DFT results

Compound & Space group & System & Method & Remark & Result \\
\hline
Zr$_3$Te & P4/mmm & (1 1 0) surface, 5.2 Å film & SCAN+rVV10 & doubtful: it includes the strain energy of another functional's geometry & specific surface energy 1.4 J m⁻² \\
Pb3SSeTe & C2/m & (100) slab, 19.5 Å film & HISS & - & theoretical E$_g$ 1.0 eV \\
Cs$_2$PtF$_6$ & P$\bar{3}$m1 & (11$\bar{2}$0) surface, 9.3 Å film & HSE03 & - & theoretical E$_g$ 4.1 eV \\
BeZnSe$_2$ & Pna2$_1$ & Bi at the Se position (site 1 of 2), 1 in 16 & HSE06 hybrid DFT & - & theoretical largest eigenvalue gap in the neighborhood of the Fermi level 1.795 eV; theoretical HOMO-LUMO energy gap ΔE$_{HL}$ 0.710 eV; net magnetic moment of the simulation cell (spin only) 1 μB; largest local magnetic moment (spin contribution) 0.189 μB \\
Ba$_2$Rh & P4$_2$/mnm & - & MACE-MPA-0 (machine-learned potential) & - & E$_f$ -0.2 eV per atom \\
BaIrSbO$_6$ & P312 & (11$\bar{2}$0) surface, 8.0 Å film & HSE06 hybrid DFT & doubtful: the run may have ended in a false, metastable or unconverged electronic or spin state & E$_{vac}$ − E$_{CBM}$ 5.6 eV \\
Pd$_4$Bi$_3$ & I4/mmm & neutral vacant Pd site (14-fold site), 35-atom cell, Pd-rich & r2SCAN meta-GGA & - & E$_{form}$ 0.3 eV \\
TiMn$_2$O$_6$ & P$\bar{3}$1m & - & GAM & not the ground state & theoretical E$_g$ 0.8 eV \\